DFT (r2SCAN) gives BiSb2Y3 (Immm) a magnetic moment of 0.00 μB/atom.

DFT (r2SCAN) predicts that K2Ba2ZrSb2Te2 (P21/c) has a magnetic moment of 0.00 μB/atom.

r2SCAN+U predicts that NiO5Te2 (C2/c) has a magnetic moment of 0.00 μB/atom.

DFT (r2SCAN) gives CdIn2N4Si (Pmn21) a magnetic moment of 0.00 μB/atom.

r2SCAN+rVV10 predicts that CdI6Zn2 (Fdd2) has a magnetic moment of 0.00 μB/atom.

r2SCAN+rVV10 predicts that AsGeO6Pb (P312) has a magnetic moment of 0.00 μB/atom.

rev-vdW-DF2 predicts that As4CdGeIn2 (I-4) has a magnetic moment of 0.00 μB/atom.

r2SCAN+rVV10 predicts that Be3N2 (R3m) has a magnetic moment of 0.00 μB/atom.

r2SCAN+U gives Cu3O3Pd (C2/c) a magnetic moment of 0.00 μB/atom.

DFT (r2SCAN) gives DyLaNi3OP3 (P4/nmm) (remark: 4f moments left out) a magnetic moment of 0.00 μB/atom.

DFT (r2SCAN) predicts that Li8O7 (P-6m2) has a magnetic moment of 0.00 μB/atom.

DFT (r2SCAN) predicts that Mo2P (P21/m) has a magnetic moment of 0.00 μB/atom.

DFT (r2SCAN) gives GaSnNbO6 (I-4) a magnetic moment of 0.00 μB/atom.

DFT-PBEsol predicts that rock-salt lanthanum monotelluride has a magnetic moment of 0.00 μB/atom.

DFT (r2SCAN) predicts that InNi2Zn (Fm-3m) has a magnetic moment of 0.00 μB/atom.

DFT-PBEsol predicts that CaThV2O8 (I-4) has a magnetic moment of 0.00 μB/atom.